Simulation summary

crystal & symmetry & system & functional & remark & result \\
\hline
wurtzite gallium nitride & - & interstitial potassium ($\mathrm{K_{i}}$), in the lowest form on its migration path & hybrid DFT (HSE06) & not checked against measurements & lowest principal value of the elastic dipole (positive if it expands the crystal) (charge +1, Fermi level at the valence band top) 23.0 eV; middle principal value of the elastic dipole (positive if it expands the crystal) (charge +1, Fermi level at the valence band top) 25.0 eV; highest principal value of the elastic dipole (positive if it expands the crystal) (charge +1, Fermi level at the valence band top) 34.8 eV \\
beta-silicon nitride & - & niobium substitutional on silicon (NbSi), in its lowest form at each charge & hybrid DFT (HSE06) & the supercell may bias an open shell's anisotropy; not checked against measurements & lowest principal value of the elastic dipole (positive if it expands the crystal) (charge 0) 10.2 eV; middle principal value of the elastic dipole (positive if it expands the crystal) (charge 0) 18.1 eV; highest principal value of the elastic dipole (positive if it expands the crystal) (charge 0) 22.6 eV \\
2H-aluminum nitride & - & interstitial carbon ($\mathrm{C_{i}}$), in its lowest form at each charge & hybrid DFT (HSE06) & the spin is unsure; not checked against measurements & lowest principal value of the elastic dipole (positive if it expands the crystal) (charge 0) 14.7 eV; middle principal value of the elastic dipole (positive if it expands the crystal) (charge 0) 14.9 eV; highest principal value of the elastic dipole (positive if it expands the crystal) (charge 0) 22.3 eV \\
4H-silicon carbide & - & interstitial boron ($\mathrm{B_{i}}$), in its lowest form at each charge & DD-r²SCAN & not checked against measurements & lowest principal value of the elastic dipole (positive if it expands the crystal) (charge +3, Fermi level at the valence band top) -6.9 eV; middle principal value of the elastic dipole (positive if it expands the crystal) (charge +3, Fermi level at the valence band top) 6.9 eV; highest principal value of the elastic dipole (positive if it expands the crystal) (charge +3, Fermi level at the valence band top) 6.9 eV \\
monoclinic zirconium dioxide & - & chlorine–vacancy defect pair (ClO–VO), in the lowest form on its migration path & hybrid DFT (HSE06) & a rival form or path lies close; not checked against measurements & lowest principal value of the elastic dipole (positive if it expands the crystal) (charge +1, Fermi level at the valence band top) -2.7 eV; middle principal value of the elastic dipole (positive if it expands the crystal) (charge +1, Fermi level at the valence band top) 5.1 eV; highest principal value of the elastic dipole (positive if it expands the crystal) (charge +1, Fermi level at the valence band top) 18.1 eV \\
θ-aluminum oxide & - & fluorine–vacancy defect pair (FO–VAl), in its lowest form at each charge & hybrid DFT (HSE06) & not checked against measurements & lowest principal value of the elastic dipole (positive if it expands the crystal) (charge -2, Fermi level at the valence band top) -20.2 eV; middle principal value of the elastic dipole (positive if it expands the crystal) (charge -2, Fermi level at the valence band top) 2.3 eV; highest principal value of the elastic dipole (positive if it expands the crystal) (charge -2, Fermi level at the valence band top) 9.3 eV \\
beta-gallium(III) oxide & No. 12 & lithium–nitrogen defect pair (LiGa–NO), in its lowest form at each charge & DFT (r2SCAN) & not checked against measurements & lowest principal value of the elastic dipole (positive if it expands the crystal) (charge +3, Fermi level at the valence band top) 6.1 eV; middle principal value of the elastic dipole (positive if it expands the crystal) (charge +3, Fermi level at the valence band top) 7.2 eV; highest principal value of the elastic dipole (positive if it expands the crystal) (charge +3, Fermi level at the valence band top) 12.1 eV \\
monoclinic hafnia & No. 14 & interstitial carbon ($\mathrm{C_{i}}$), in its lowest form at each charge & DD-r²SCAN & not checked against measurements & lowest principal value of the elastic dipole (positive if it expands the crystal) (charge +4, Fermi level at the valence band top) -9.7 eV; middle principal value of the elastic dipole (positive if it expands the crystal) (charge +4, Fermi level at the valence band top) 3.7 eV; highest principal value of the elastic dipole (positive if it expands the crystal) (charge +4, Fermi level at the valence band top) 23.0 eV \\